Calculated properties

perovskite SrTiO3 with 4 Ca for Sr in 8 formula units, one quasi-random cell, (001) film at +3% biaxial strain, space group Pm; PBEsol (remark: not checked against measurements; for one orientation of the dopants); mean biaxial stress (negative if compressive) 4.6 GPa